formula	method	interfacial energy [J m⁻²]
NbPt2/ZnS (001) Schottky contact	r2SCAN	1.34
YRh on c-BN(110)	r2SCAN	2.55
Os/6H-SiC (000-1) Schottky contact	r2SCAN	2.01
TaPt3/4H-SiC (0001) Schottky contact	r2SCAN	1.28